DFT results

Task: estimate the TASK on r2SCAN+rVV10 geometries result for 2H-WS2 (P63/mmc) with Mn on 4.17% of the W sites (7.7×10²⁰ cm⁻³) (bulk layered crystal, periodic array of neutral dopants, at the undoped r2SCAN+rVV10 lattice, site symmetry mm2, no spin-orbit coupling) (remark: not checked against measurements; another form is close in energy, and other methods may prefer it; the valence band edge is ill-defined).
Answer: calculated mean position of the lowest impurity band in the majority spin channel within the gap above E_VBM 0.08 eV, calculated bottom of the lowest majority-spin impurity band in the gap, above the valence band edge 0.02 eV, calculated lowest majority-spin in-gap IB top above the VBM 0.16 eV, occupation of the lowest in-gap majority-spin impurity band 100 %, percentage of the lowest majority-spin impurity band in the gap residing on Mn 13 % and projection onto Mn's neighbours of the lowest-lying spin-majority in-gap impurity band 14 %

Task: estimate the DFT (r2SCAN) result for MgZnO2:Sb (space group Pmc2₁) with Sb substituting 12.5% of Zn, [Sb_Zn] = 2.6×10²¹ cm⁻³ (ordered alloy, neutral dopant supercell, cell not relaxed after doping (undoped r2SCAN lattice), m site, no spin-orbit) (remark: not checked against measurements; the host is distorted throughout the cell; another form is close in energy, and other methods may prefer it).
Answer: calculated mean position of the lowest impurity band in the majority spin channel within the gap above E_VBM 0.96 eV, calculated bottom of the lowest majority-spin impurity band in the gap, above the valence band edge 0.63 eV, calculated lowest majority-spin in-gap IB top above the VBM 1.06 eV, occupation of the lowest in-gap majority-spin impurity band 100 %, percentage of the lowest majority-spin impurity band in the gap residing on Sb 23 % and projection onto Sb's neighbours of the lowest-lying spin-majority in-gap impurity band 60 %